DFT results

compound	space group	theory	result
intermetallic URu2Al10	Cmcm	r²SCAN	field gradient Vzz (Ru) 2.80 ×10²¹ V/m²; field gradient's asymmetry (Ru) 0.20; quadrupole coupling size (Ru) 31.1 MHz; highest NQR line (Ru) 9.27 MHz
KLiZrTe3 (potassium lithium zirconium telluride)	P21/m	r2SCAN+SOC	r2SCAN gap with the coupling 0.38 eV
ClCrO8S2	C2/m	r2SCAN+U+rVV10	mean Bader basin volume (Cr) 7.1 Å³; mean Bader basin volume (S) 3.5 Å³; mean Bader basin volume (Cl) 30.7 Å³; mean Bader basin volume (O) 14.3 Å³
Li2PaCl6 (lithium protactinium chloride)	P42/mnm	r²SCAN	electron density of states mass 19 m_e; effective density of conduction states at 300 K 2e+21 per cm³; distance to the next conduction band of its spin 0.00 eV; distance to the conduction bottom of the other spin 0.33 eV; hole density of states mass 26 m_e; effective density of valence states at 300 K 3.3e+21 per cm³
intermetallic Hf3Fe8Zn	R3m	r²SCAN	formation energy -0.16 eV/atom
CuO6TeZn2	P21/c	r²SCAN	sizes of spin moments (with spin-orbit coupling, Cu) 0.66 μB
CaSn2I6 (calcium tin iodide)	R-3m	r2SCAN+SOC	valence spin splitting 0.00 meV; valence spin splitting coefficient α 0.00 eV Å; conduction spin splitting 0.00 meV; conduction spin splitting coefficient α 0.00 eV Å
CdPdRh2O6 (cadmium palladium rhodium oxide)	Cmmm	r²SCAN	site moments (Pd) -0.04 μB; site moments (Rh) 0.41 μB
AgGaP2Se6	P-31c	r2SCAN+rVV10 shifted to the HSE06 gap	refractive index at long wavelengths 2.92; electronic permittivity 8.51; refractive index at 589 nm 3.39; birefringence at long wavelengths 0.517; birefringence at 589 nm 0.844; onset of direct absorption at 1 per μm 1.78 eV
TiTaCu2Ge4 (titanium tantalum copper germanide)	P4mm	r²SCAN	formation energy -0.27 eV/atom
CdC10N2H8I2	Cmmm	r2SCAN+rVV10	electron mass (along c) 2.1 m_e; electron mass (along b) 8.9 m_e; electron mass (along a) 20 m_e
Cs4CrS4	P42/nmc	r2SCAN+SOC	orbital moments (spins along c, Cr) -0.024 μB; orbital moments (spins along a, Cr) -0.028 μB
intermetallic Hf6ZrAl	Amm2	r²SCAN	unscreened plasma energy of free electrons 3.07 eV; least unscreened plasma energy over polarisations 2.51 eV; lowest plasmon 16.58 eV; plasmonic quality −ε1/ε2 at 633 nm 0.27; sunlight absorbed by an opaque piece 38 %; daylight through a 10 nm film 23 %
Li3Bi2ScS6 (lithium bismuth scandium sulfide)	C2/m	r²SCAN	field gradient Vzz (Bi) 1.55 ×10²¹ V/m²; field gradient's asymmetry (Bi) 0.33; quadrupole coupling size (Bi) 15.8 MHz; highest NQR line (Bi) 2.61 MHz; field gradient Vzz (Sc) -0.35 ×10²¹ V/m²; field gradient's asymmetry (Sc) 0.62
Sr2DyRuO6 (strontium dysprosium ruthenium oxide)	P21/c	r²SCAN	electrons per atom (filled shells, Dy 5d) 1.4; band centre from the valence band top (filled shells, Dy 5d) -3.06 eV; electrons per atom (filled shells, Ru 4d) 5.5; band centre from the valence band top (filled shells, Ru 4d) -4.17 eV; electrons per atom (filled shells, O 2p) 5.0; band centre from the valence band top (filled shells, O 2p) -2.50 eV
intermetallic YbGa	Pm-3m	r²SCAN	wavelength (dip in reflectance) 600 nm; reflectance (dip in reflectance) 49 %
AsMg3P	P21/m	r2SCAN+SOC	r2SCAN gap with the coupling 1.87 eV
Ca3Zn4P2 (calcium zinc phosphide)	P-62m	r²SCAN	unscreened plasma energy of free electrons 2.94 eV; least unscreened plasma energy over polarisations 1.85 eV; lowest plasmon 0.92 eV; interband onset 0.92 eV; width of clear window above plasmon 0.00 eV; sunlight absorbed by an opaque piece 51 %
intermetallic La8NiIr3Au4	R-3m	r²SCAN	reflectance (450 nm) 39 %; reflectance (550 nm) 50 %; reflectance (633 nm) 68 %; reflectance (650 nm) 68 %
intermetallic FeNi3Pt	P-1	r²SCAN	log moment slope with log volume 0.57; hydrostatic bulk modulus 214 GPa
CrHfN2 (chromium hafnium nitride)	I41/amd	r²SCAN	colour CIELAB (L*) 66; colour CIELAB (a*) 21; colour CIELAB (b*) 24; colour CIELAB (C*) 32
Na2InVCl6 (sodium indium vanadium chloride)	P1	r2SCAN+U+rVV10	mean Bader basin volume (Na) 9.2 Å³; mean Bader basin volume (In) 29.9 Å³; mean Bader basin volume (V) 9.5 Å³; mean Bader basin volume (Cl) 32.1 Å³
intermetallic BaAu10Sn	Pmmm	r²SCAN	field gradient Vzz (Ba) 6.75 ×10²¹ V/m²; field gradient's asymmetry (Ba) 0.54; quadrupole coupling size (Ba) 38.5 MHz; highest NQR line (Ba) 20.2 MHz; field gradient Vzz (Sn) 10.9 ×10²¹ V/m²; field gradient's asymmetry (Sn) 0.82
Zr6RhSn	Pm-3	r²SCAN	formation energy -0.36 eV/atom